Calculated properties

r2SCAN+rVV10 gives the reaction Mo(NtBu)2(NMe2)* + H2 → MoH(NtBu)(NHtBu)(NMe2)* on amorphous SiO2 with 4.1 OH per nm², carrying the product of O-H* + Mo(NtBu)2(NMe2)2 → O-Mo(NtBu)2(NMe2)* + HNMe2 (1.45 nm² cell) (remark: not checked against measurements; one patch of a glass that a learned potential made; the slab has a lower form) a surface reaction barrier starting from the adsorbed state of 1.43 eV, a transition-state energy referenced to the reactants at infinite separation of 1.37 eV and a reaction energy from the separated reactants to the adsorbed products, with the surface annealed of 0.27 eV.